First-principles data

Q: What does HSE06 on r2SCAN+rVV10 geometries give for antipolar o-Hf0.5Zr0.5O2 (Pbca) containing 6.25% Al and 6.25% Sc on a cation basis plus compensating V_O on 3.12% of the O sublattice (zero stress, one Hf14Zr14Al2Sc2O62 special quasirandom structure (SQS)) (remark: not checked against measurements; a more distorted form of the stress-free polar phase is lower)?
A: The highest occupied level relative to that of the polar Pca2_1 phase, aligned at the anions is -0.07 eV and the ΔE_CBM vs polar Pca21 phase (anion alignment) is 0.10 eV.

Q: What does HSE06 on r2SCAN+rVV10 geometries give for antipolar Pbca-Hf0.5Zr0.5O2 with 9.38% of the host cations replaced by barium and 4.69% of the oxygen sites left vacant to compensate (zero stress, one Zr15Hf14Ba3O61 special quasirandom structure (SQS)) (remark: not checked against measurements; a more distorted form of the stress-free polar phase is lower)?
A: The highest occupied level relative to that of the polar Pca2_1 phase, aligned at the anions is -0.03 eV and the ΔE_CBM vs polar Pca21 phase (anion alignment) is 0.06 eV.

Q: What does HSE06 on r2SCAN+rVV10 geometries give for Nb-substituted ZrO2 in the antipolar orthorhombic Pbca structure with 12.5% dopant and 3.12% compensating vacancies, both on the cation sublattice (zero stress, one Zr27Nb4O64 special quasirandom structure (SQS)) (remark: not checked against measurements)?
A: The highest occupied level relative to that of the polar Pca2_1 phase, aligned at the anions is -0.05 eV and the ΔE_CBM vs polar Pca21 phase (anion alignment) is -0.06 eV.

Q: What does HSE06 on r2SCAN+rVV10 geometries give for P21/c-phase Hf0.5Zr0.5O2 doped with scandium (6.25% of cations), with oxygen vacancies on 1.56% of oxygen sites for charge compensation and on another 1.56% without compensation (zero stress, one Hf15Zr15Sc2O62 special quasirandom structure (SQS)) (remark: not checked against measurements)?
A: The highest occupied level relative to that of the polar Pca2_1 phase, aligned at the anions is -0.13 eV and the ΔE_CBM vs polar Pca21 phase (anion alignment) is -0.02 eV.

Q: What does HSE06 on r2SCAN+rVV10 geometries give for antipolar Pbca-ZrO2 with 12.5% of the host cations replaced by gadolinium and 3.12% of the oxygen sites left vacant to compensate (zero stress, one Zr28Gd4O62 special quasirandom structure (SQS)) (remark: not checked against measurements; a more distorted form of the stress-free polar phase is lower; 4f levels left out)?
A: The highest occupied level relative to that of the polar Pca2_1 phase, aligned at the anions is -0.06 eV and the ΔE_CBM vs polar Pca21 phase (anion alignment) is 0.13 eV.

Task: estimate the HSE06 on r2SCAN+rVV10 geometries result for non-polar orthorhombic (Pbcn) HfO2 with Al on 12.5% of the cation sites, Ce on 6.25% of the cation sites and compensating vacancies on 3.12% of the O sites (stress-free, one quasi-random Hf26Al4Ce2O62 cell) (remark: not checked against measurements).
Answer: highest occupied level relative to that of the polar Pca2_1 phase, aligned at the anions -0.04 eV and ΔE_CBM vs polar Pca21 phase (anion alignment) 0.23 eV

Q: What does HSE06 on r2SCAN+rVV10 geometries give for the antipolar Pbca phase of Hf0.5Zr0.5O2 with In and Ta substituted on 6.25% and 6.25% of the cation sites, respectively (zero stress, one Hf14Zr14In2Ta2O64 special quasirandom structure (SQS)) (remark: not checked against measurements)?
A: The highest occupied level relative to that of the polar Pca2_1 phase, aligned at the anions is -0.11 eV and the ΔE_CBM vs polar Pca21 phase (anion alignment) is -0.11 eV.

Task: estimate the HSE06 on r2SCAN+rVV10 geometries result for Ti-doped monoclinic HfO2 (P21/c) with 9.38% of cation sites substituted (zero stress, one Hf29Ti3O64 special quasirandom structure (SQS)) (remark: not checked against measurements).
Answer: highest occupied level relative to that of the polar Pca2_1 phase, aligned at the anions 0.05 eV and ΔE_CBM vs polar Pca21 phase (anion alignment) 0.00 eV

Task: estimate the HSE06 on r2SCAN+rVV10 geometries result for P42/nmc Al:HfO2 (6.25% Al on the cation sublattice, 1.56% compensating V_O on the O sublattice, dopants filling adjacent (010) cation planes in sequence, indexed in the polar-phase cell) (supercell of Hf30Al2O63, σij = 0 for all components) (remark: not checked against measurements).
Answer: highest occupied level relative to that of the polar Pca2_1 phase, aligned at the anions -0.09 eV and ΔE_CBM vs polar Pca21 phase (anion alignment) 0.51 eV

Task: estimate the HSE06 on r2SCAN+rVV10 geometries result for m-phase HfO2 (P21/c) containing aluminum at 3.12% and niobium at 3.12% of all cations (zero stress, one Hf30AlNbO64 special quasirandom structure (SQS)) (remark: not checked against measurements).
Answer: highest occupied level relative to that of the polar Pca2_1 phase, aligned at the anions 0.02 eV and ΔE_CBM vs polar Pca21 phase (anion alignment) -0.02 eV

Task: estimate the HSE06 on r2SCAN+rVV10 geometries result for antipolar Pbca-ZrO2 with 18.8% of the host cations replaced by ytterbium and 4.69% of the oxygen sites left vacant to compensate (zero stress, one Zr26Yb6O61 special quasirandom structure (SQS)) (remark: not checked against measurements; the polar phase is strongly distorted; a more distorted form of the stress-free antipolar phase is lower; 4f levels left out).
Answer: highest occupied level relative to that of the polar Pca2_1 phase, aligned at the anions -0.07 eV and ΔE_CBM vs polar Pca21 phase (anion alignment) 0.03 eV

Task: estimate the HSE06 on r2SCAN+rVV10 geometries result for tetragonal P42/nmc ZrO2 with Ti substituting 18.8% of the cations (zero stress, one Zr26Ti6O64 special quasirandom structure (SQS)) (remark: not checked against measurements; the tetragonal cell is distorted, and is tetragonal only on average).
Answer: highest occupied level relative to that of the polar Pca2_1 phase, aligned at the anions -0.08 eV and ΔE_CBM vs polar Pca21 phase (anion alignment) 0.16 eV

Task: estimate the HSE06 on r2SCAN+rVV10 geometries result for tetragonal (P42/nmc) ZrO2 co-doped with La on 6.25% and Al on 6.25% of the cation sites, with compensating vacancies on 3.12% of the O sites (zero stress, one Zr28La2Al2O62 special quasirandom structure (SQS)) (remark: not checked against measurements; the polar phase is strongly distorted; the tetragonal cell is distorted, and is tetragonal only on average).
Answer: highest occupied level relative to that of the polar Pca2_1 phase, aligned at the anions -0.14 eV and ΔE_CBM vs polar Pca21 phase (anion alignment) 0.03 eV

Q: What does HSE06 on r2SCAN+rVV10 geometries give for Be-doped monoclinic ZrO2 (P21/c) with Be on 3.12% of cation sites and charge-compensating vacancies on 1.56% of O sites (zero stress, one Zr31BeO63 special quasirandom structure (SQS)) (remark: not checked against measurements)?
A: The highest occupied level relative to that of the polar Pca2_1 phase, aligned at the anions is 0.02 eV and the ΔE_CBM vs polar Pca21 phase (anion alignment) is 0.04 eV.

Q: What does HSE06 on r2SCAN+rVV10 geometries give for tetragonal (P42/nmc) HfO2 with La on 6.25% of the cation sites and W on 3.12% of the cation sites (stress-free, one quasi-random Hf29La2WO64 cell) (remark: not checked against measurements; the tetragonal cell is distorted, and is tetragonal only on average)?
A: The highest occupied level relative to that of the polar Pca2_1 phase, aligned at the anions is -0.15 eV and the ΔE_CBM vs polar Pca21 phase (anion alignment) is 0.30 eV.

Q: What does HSE06 on r2SCAN+rVV10 geometries give for antipolar Pbca-HfO2 with 6.25% of the host cations replaced by nickel and 3.12% of the oxygen sites left vacant to compensate (zero stress, one Hf30Ni2O62 special quasirandom structure (SQS)) (remark: not checked against measurements)?
A: The highest occupied level relative to that of the polar Pca2_1 phase, aligned at the anions is -0.17 eV and the ΔE_CBM vs polar Pca21 phase (anion alignment) is -0.25 eV.

Task: estimate the HSE06 on r2SCAN+rVV10 geometries result for P21/c-phase Hf0.5Zr0.5O2 doped with yttrium (6.25% of cations), with oxygen vacancies on 1.56% of oxygen sites for charge compensation and on another 1.56% without compensation (zero stress, one Hf15Zr15Y2O62 special quasirandom structure (SQS)) (remark: not checked against measurements).
Answer: highest occupied level relative to that of the polar Pca2_1 phase, aligned at the anions 0.31 eV and ΔE_CBM vs polar Pca21 phase (anion alignment) 0.02 eV

Task: estimate the HSE06 on r2SCAN+rVV10 geometries result for Al-doped monoclinic ZrO2 (P21/c) with Al on 12.5% of cation sites and charge-compensating vacancies on 3.12% of O sites (zero stress, one Zr28Al4O62 special quasirandom structure (SQS)) (remark: not checked against measurements; the polar phase is strongly distorted).
Answer: highest occupied level relative to that of the polar Pca2_1 phase, aligned at the anions -0.02 eV and ΔE_CBM vs polar Pca21 phase (anion alignment) -0.13 eV

Task: estimate the HSE06 on r2SCAN+rVV10 geometries result for centrosymmetric orthorhombic (Pbcn) Hf0.5Zr0.5O2 with In dopants on 3.12% and Ta dopants on 3.12% of the metal sites (zero stress, one Hf15Zr15InTaO64 special quasirandom structure (SQS)) (remark: not checked against measurements).
Answer: highest occupied level relative to that of the polar Pca2_1 phase, aligned at the anions -0.37 eV and ΔE_CBM vs polar Pca21 phase (anion alignment) 0.18 eV

Q: What does HSE06 on r2SCAN+rVV10 geometries give for m-phase ZrO2 (P21/c), Si dopant at 3.12% of cation sites, non-charge-compensated O vacancies at 3.12% of O sites (zero stress, one Zr31SiO62 special quasirandom structure (SQS)) (remark: not checked against measurements)?
A: The highest occupied level relative to that of the polar Pca2_1 phase, aligned at the anions is -0.01 eV and the ΔE_CBM vs polar Pca21 phase (anion alignment) is -0.39 eV.

Task: estimate the HSE06 on r2SCAN+rVV10 geometries result for P21/c-phase Hf0.5Zr0.5O2 with 12.5% of cation sites La, 6.25% of cation sites Ti and 3.12% of O sites vacant to compensate charge (zero stress, one Hf13Zr13La4Ti2O62 special quasirandom structure (SQS)) (remark: not checked against measurements).
Answer: highest occupied level relative to that of the polar Pca2_1 phase, aligned at the anions 0.14 eV and ΔE_CBM vs polar Pca21 phase (anion alignment) 0.28 eV

Task: estimate the HSE06 on r2SCAN+rVV10 geometries result for cation-anion co-doped ZrO2 (Y on 3.12% of metal sites, F on 1.56% of anion sites) in the antipolar orthorhombic Pbca phase (zero stress, one Zr31YO63F special quasirandom structure (SQS)) (remark: not checked against measurements).
Answer: highest occupied level relative to that of the polar Pca2_1 phase, aligned at the anions -0.12 eV and ΔE_CBM vs polar Pca21 phase (anion alignment) -0.18 eV

Q: What does HSE06 on r2SCAN+rVV10 geometries give for HfO2, antipolar o-phase (Pbca), Sn on 6.25% of cation sites, 3.12% of O sites vacant and uncompensated (zero stress, one Hf30Sn2O62 special quasirandom structure (SQS)) (remark: not checked against measurements)?
A: The highest occupied level relative to that of the polar Pca2_1 phase, aligned at the anions is -0.06 eV and the ΔE_CBM vs polar Pca21 phase (anion alignment) is 0.08 eV.

Q: What does HSE06 on r2SCAN+rVV10 geometries give for monoclinic Hf0.5Zr0.5O2 of space group P21/c doped with Ta at a 6.25% cation-site fraction and N at a 3.12% anion-site fraction (zero stress, one Hf15Zr15Ta2O62N2 special quasirandom structure (SQS)) (remark: not checked against measurements)?
A: The highest occupied level relative to that of the polar Pca2_1 phase, aligned at the anions is -0.06 eV and the ΔE_CBM vs polar Pca21 phase (anion alignment) is -0.16 eV.